## Fe₂Ni (C2/m)
r²SCAN results
elastic constant (C44): 117 GPa
elastic constant (C55): 91.8 GPa
elastic constant (C66): 118 GPa
elastic constant (C15): -30.3 GPa
elastic constant (C25): 3.9 GPa
elastic constant (C35): 33.4 GPa

## ordered NbTe₁.₅S₀.₅ (P3m1)
r2SCAN+rVV10 results
nearest neighbours (Nb–S): 2.50 Å
nearest neighbours (Nb–Te): 2.79 Å

## CuScSnSe₃ (Cmcm), 119Sn Mössbauer parameters
r²SCAN results
isomer shift against CaSnO3 or SnO2 (Sn): 3.94 mm/s
quadrupole splitting (Sn): 0.30 mm/s
field gradient Vzz (Sn): -3.56 ×10²¹ V/m²
field gradient's asymmetry (Sn): 0.35

## Cs2NiSF6 (I4/mmm)
HSE results
theoretical least direct gap: 4.12 eV

## LaPtGe (I4₁md)
r²SCAN results
interband ε2 (0.5 eV): 52
interband ε2 (0.75 eV): 43
interband ε2 (1 eV): 33
interband ε2 (1.25 eV): 25
interband ε2 (1.5 eV): 17
interband ε2 (2 eV): 11

## BaCaP₄O₁₂ (P2₁/c)
r²SCAN results
electron mass (at 7° from the normal to the bc plane): 0.52 m_e
electron mass (at 7° from c): 0.54 m_e
electron mass (along b): 0.55 m_e

## Co2ZnC (R-3m)
r²SCAN results
energy of formation: 0.17 eV per atom

## Ti₂Nb₄Ge₃C₃ (C2/c)
r²SCAN results
states at the Fermi level: 0.49 per eV per atom